First-principles data

formula  space group  case  method  result
Ta2O5  -  (010) film, about 13 Å thick, with Se for the outermost O  DFT (PBEsol)  avg. NN distance r$_{NN}$ 2.107 Å; thickness t measured between outermost atomic centres 13.69 Å; nearest-neighbour distance from a substitution site to the rest of the slab 2.559 Å
Nb4CN2  I-4m2  (100) surface, 10.9 Å film  DFT (PBEsol)  avg. NN distance r$_{NN}$ 2.119 Å; height difference between the highest and lowest nuclei in the film 9.109 Å; smallest interatomic separation 2.040 Å